r2SCAN meta-GGA gives V4As3 [C2/m] a ΔE_f of -0.6 eV per atom.
r²SCAN with HSE06 band edges gives vanadium incorporated on the In sublattice in Rh2O3(II)-type indium oxide (remark: further charges may be stable) an unpaired electron number in the q = +2 state of 0.00 and an unpaired electron number in the q = +1 state of 1.